Simulation summary

| crystal | method | remark | result |
|---|---|---|---|
| fcc Al (111) deposited on tetragonal Cu2ZnGeS4 (103) | r2SCAN+rVV10 | this method failed a lab check: work of separation | work of interfacial separation 1.04 J/m2 |
| film of Pt (001) on O-ended PtCoO2 (01−11) (delafossite structure) | r2SCAN+rVV10 | - | work of separation (WoS) 2.54 J/m2; work of adhesion (capped at twice the metal surface energy) 2.54 J/m2; contact angle 89 degrees; equilibrium interfacial distance d_0 1.33 angstrom |
| Pm-3n Nb3Sn(111) on R-3m As(0001) | r2SCAN+rVV10 | - | work of interfacial separation 2.75 J/m2; shortest interfacial contact distance 2.58 angstrom; work function difference (film minus the substrate) -0.68 eV |
| cubic BaTe (100) deposited on tetragonal Ca4As2O (001) | r2SCAN+rVV10 | - | work of interfacial separation 0.45 J/m2; shortest interfacial contact distance 3.29 angstrom; interface dipole (ID) -0.06 eV |
| P-4m2 InGaAs2(100) [zincblende (110)] on I-42d AgGaSe2(101) | r2SCAN+rVV10 | - | work of interfacial separation 0.59 J/m2; shortest interfacial contact distance 2.43 angstrom; interface dipole (ID) -0.47 eV |
| cubic ScAl3 (100) deposited on tetragonal LaOBr (001) | r2SCAN+rVV10 | this method failed a lab check: work of separation | work of interfacial separation 0.69 J/m2 |
| Cd(0001) on B-ended Ta2B(001) (CuAl2 structure) | r2SCAN+rVV10 | - | work of separation (WoS) 2.00 J/m2; work of adhesion (capped at twice the metal surface energy) 0.92 J/m2; contact angle 0 degrees; equilibrium interfacial distance d_0 1.95 angstrom |
| hexagonal CaAgP (10-10) deposited on orthorhombic RuGa2 (001) | r2SCAN+rVV10 | - | work of interfacial separation 2.20 J/m2; shortest interfacial contact distance 2.50 angstrom |
| AlB2-type YSi2 (11-20) deposited on trigonal BaMg2As2 (0001) | r2SCAN+rVV10 | this method failed a lab check: work of separation | work of interfacial separation 0.96 J/m2 |
| P21/c La2SiO5(10-1) on R-3 CaPdF6(01-12) | r2SCAN+rVV10 | - | work of interfacial separation 0.79 J/m2; shortest interfacial contact distance 2.29 angstrom; interface dipole (ID) -1.11 eV |
| tetragonal WO3 (001) deposited on scheelite-type SrZnF4 (001) | r2SCAN+rVV10 | - | work of interfacial separation 0.98 J/m2; shortest interfacial contact distance 2.01 angstrom; interface dipole (ID) -0.11 eV |
| Bi(0001) on Pt2Si(112) (ThH2 structure) | r2SCAN+rVV10 | - | work of separation (WoS) 1.25 J/m2; contact angle 0 degrees; equilibrium interfacial distance d_0 2.59 angstrom |